SnTe2 (space group P63/mmc, No. 194) by TPSS (remark: doubtful: it includes the strain energy of another functional's geometry) => energy relative to the pyrite phase 65.48 meV per atom